Compound & System & Functional & Remark & Result \\
\hline
amorphous SiO2 with a surface OH density of 4.1 nm⁻² & etch step (*O)SiF3 + H2O(g) + H2O(g) → *OH + H2O(g) + SiF3(OH)(g) (H2O breaking the last Si-O back bond, with a second H2O as the proton's relay; once the site has reacted with 2 HF), reacting Si initially has nearest neighbors F at 1.56, 1.57 and 1.57 Å and O at 1.60 Å and loses its bond to the one at 1.60 Å, 1.45 nm² cell & transition-state theory on HSE06-D3(BJ)//r2SCAN+rVV10 with a ωB97M-V cluster correction & r2SCAN+rVV10 missed its lab check on barriers; one patch of a glass that a learned potential made; one site of one small amorphous model; the products lie above the transition state; the surface is metastable, as it has a lower form & log₁₀ of the surface reaction rate constant k (s⁻¹) from the adsorbed state at 25 °C 2.0; log₁₀ of the surface reaction rate constant k (s⁻¹) from the adsorbed state at 250 °C 7.2; log₁₀ of the surface reaction rate constant k (s⁻¹) from the adsorbed state at 600 °C 10.1 \\
otherwise H-covered Si(001)-2×1 & reaction SiH2Cl2(g) → SiH2Cl* + Cl* (dissociative adsorption) at the two atoms of one dimer (bare Si and bare Si), 2.36 nm² cell & transition-state theory on r2SCAN+rVV10 & this method missed its lab check on barriers & log10 k (s⁻¹) for barrier crossing from the adsorbed state, 800 °C 11.6; log10 k (s⁻¹) for barrier crossing from the adsorbed state, 1000 °C 11.7 \\
Si(001) 2×1 surface with the first layer replaced by Ge, without co-adsorbates & reaction PH* → P* + H* (decomposition of an adsorbed fragment; the group's H moves to a surface Ge atom that is two bonds from its site) bridging the two atoms of one dimer (Ge and Ge), 2.36 nm² simulation cell & transition-state theory on HSE06-D3(BJ)//r2SCAN+rVV10 & r2SCAN+rVV10 missed its lab check on barriers & common logarithm of the reaction rate constant over the barrier (s⁻¹) at T = 400 °C 1.5; common logarithm of the reaction rate constant over the barrier (s⁻¹) at T = 600 °C 4.1; common logarithm of the reaction rate constant over the barrier (s⁻¹) at T = 800 °C 5.7; common logarithm of the reaction rate constant over the barrier (s⁻¹) at T = 1000 °C 6.9 \\